The reaction Ga-O + NH3 → Ga-NH2 + H-O of one molecule with one Ga-O bond in amorphous phase of InGaZnO4 (scission of one typical 1.84 Å bond, first shell of attacked Ga: 4 O, of departing O: 2 Ga + 1 Zn, O-centered angles involving this bond 115° and 122°) was studied in PBE0-D3(BJ) on r²SCAN+rVV10 geometries (remark: a learned potential made the glass), where its calculated gamma-point energy gap of the simulation cell before exposure to the molecule equals 3.34 eV and its calculated Γ-point band gap of the supercell in the pre-reaction complex equals 3.40 eV. Within PBE0-D3(BJ) on r²SCAN+rVV10 geometries, the reaction Nb-O + NH3 → Nb-NH2 + H-O of one molecule with one Nb-O bond in amorphous phase of Nb2O5 (site selected as typical, Nb–O distance 2.05 Å, first shell of 7 O for the attacked Nb and 2 Nb for the leaving O, Nb–O–Nb = 110°) (remark: a learned potential made the glass) is found to have a calculated gamma-point energy gap of the simulation cell before exposure to the molecule of 4.86 eV and a calculated Γ-point band gap of the supercell in the pre-reaction complex of 4.91 eV. Within PBE0-D3(BJ) on r²SCAN+rVV10 geometries, the reaction S-S + CH3OH → S-OCH3 + H-S of one molecule with one S-S bond in amorphous phase of GeS2 (at one 2.06 Å bond picked for a low product, with the attacked S bonded to 1 S and 1 Ge, and the leaving S to 1 S and 1 Ge at an angle of 95° to the bond) (remark: a learned potential made the glass; the highest of 2 saddles) is found to have a calculated gamma-point energy gap of the simulation cell at the TS geometry of 2.51 eV. The reaction Ge-Se + HBr → Ge-Br + H-Se of one molecule with one Ge-Se bond in amorphous phase of GeSe2 (at one 2.51 Å bond picked as typical, with the attacked Ge bonded to 3 Se and 1 Ge, and the leaving Se to 3 Ge at angles of 105° and 111° to the bond) was studied in PBE0-D3(BJ) on r²SCAN+rVV10 geometries (remark: a learned potential made the glass), where its calculated gamma-point energy gap of the simulation cell before exposure to the molecule equals 2.25 eV, its calculated Γ-point band gap of the supercell in the pre-reaction complex equals 2.25 eV and its calculated Γ–Γ gap of the periodic cell in the product configuration equals 2.26 eV. Within PBE0-D3(BJ) on r²SCAN+rVV10 geometries, the reaction Ge-Ge + H2 → Ge-H + H-Ge of one molecule with one Ge-Ge bond in amorphous phase of GeSe (at one 2.52 Å bond picked as typical, with the attacked Ge bonded to 4 Ge, and the leaving Ge to 2 Se and 2 Ge at angles of 85°, 114° and 120° to the bond) (remark: a learned potential made the glass; the highest of 3 saddles) is found to have a calculated gamma-point energy gap of the simulation cell at the TS geometry of 1.93 eV. Within PBE0-D3(BJ) on r²SCAN+rVV10 geometries, the reaction P-O + HBr → P-Br + H-O of one molecule with one P-O bond in amorphous phosphosilicate with a 1:8 phosphorus-to-silicon atom ratio (represented by Si32P4O74) (one typical site, d(P–O) = 1.56 Å, ∠P–O–Si = 127°, attacked P coordination 4 O, leaving O coordination 1 P + 1 Si) (remark: the glass is a bond-switching model; the highest of 2 saddles; a higher saddle may lie on the way) is found to have a calculated gamma-point energy gap of the simulation cell at the TS geometry of 7.09 eV. The reaction Ta-N + HCl → Ta-Cl + H-N of one molecule with one Ta-N bond in amorphous Ta3N5 (at one 1.92 Å bond picked for a low transition state, with the attacked Ta bonded to 5 N, and the leaving N to 3 Ta at angles of 104° and 141° to the bond) was studied in PBE0-D3(BJ) on r²SCAN+rVV10 geometries (remark: a learned potential made the glass), where its calculated gamma-point energy gap of the simulation cell before exposure to the molecule equals 2.97 eV. The reaction Si-N + HBr → Si-Br + H-N of one molecule with one Si-N bond in Si28B24N54C8H10 model of amorphous SiBCN with 8 at.% hydrogen (cleavage of one 1.78 Å bond selected for a low-lying TS, attacked Si coordinated to 3 N and 1 C, departing N to 3 Si at 107° and 119° relative to the cleaved bond) was studied in PBE0-D3(BJ) on r²SCAN+rVV10 geometries (remark: the glass is a bond-switching model; this glass's gap and easiest reactions may be those of defects; the molecule splits at another bond first; the attacked bond doesn't fully break), where its calculated Γ–Γ gap of the periodic cell in the product configuration equals 4.52 eV. The reaction Si-C + H2 → Si-H + H-C of one molecule with one Si-C bond in hydrogenated amorphous silicon carbonitride (SiCN:H) with 21% H (modelled as Si46N32C26H28) (at one 1.91 Å bond picked as typical, with the attacked Si bonded to 2 N and 2 C, and the leaving C to 1 H and 3 Si at angles of 97°, 112° and 127° to the bond) was studied in PBE0-D3(BJ) on r²SCAN+rVV10 geometries (remark: the glass is a bond-switching model; this glass's gap and easiest reactions may be those of defects), where its calculated gamma-point energy gap of the simulation cell before exposure to the molecule equals 4.65 eV, its calculated Γ-point band gap of the supercell in the pre-reaction complex equals 4.64 eV, its calculated gamma-point energy gap of the simulation cell at the TS geometry equals 4.46 eV and its calculated Γ–Γ gap of the periodic cell in the product configuration equals 4.48 eV.